DFT results

Formula  Space group  Functional  Result  experiment
Cs3ReCl2F6  C2/m, no. 12  r2SCAN shifted to the HSE06 gap  n (E ∥ c, λ = 589 nm) 0.86; n(589 nm) for E ⊥ bc 1.56; refractive index along the b axis at 589 nm 1.58  -
Ba3Rh4Zn2  C2/m  r²SCAN  product of resistivity and electron mean free path along the least favourable axis 77.0 ×10⁻¹⁶ Ω m²  -
HfNiCu  Cmcm, no. 63  r²SCAN  density of states at the Fermi energy including spin-orbit interaction 0.47 per eV per atom; cohesive energy with SOC 5.21 eV atom⁻¹  -
GaPO4 (gallium phosphate)  R-3, no. 148  r²SCAN  convex hull distance ΔE_hull 41 meV/atom; cohesive energy 5.20 eV atom⁻¹; ρ_calc 1.94 g/cm3  GaPO4 (trigonal, P3121): density = 3.567 g/cm³
Zr (zirconium)  Ibam, no. 72  r²SCAN  ΔHf 0.02 eV atom⁻¹  -
Tl6I3ClF2  C2/m  r2SCAN+rVV10  chlorine electric field gradient (Vzz) -2.73 ×10²¹ V/m²; EFG asymmetry parameter η at the Cl site 0.01; Cl NQCC (absolute value) 5.39 MHz; highest-frequency Cl NQR line 2.69 MHz; fluorine electric field gradient (Vzz) -0.75 ×10²¹ V/m²; EFG asymmetry parameter η at the F site 0.24  -
Sr2TeCl2  P-3m1  r2SCAN+rVV10  average QTAIM charge of Sr 1.57 e; average QTAIM charge of Te -1.45 e; average QTAIM charge of Cl -0.85 e  -
ScAu5  C2/m, no. 12  r²SCAN  reflectivity (450 nm) 46 %; reflectivity (550 nm) 47 %; reflectivity (633 nm) 58 %; reflectivity (650 nm) 58 %  -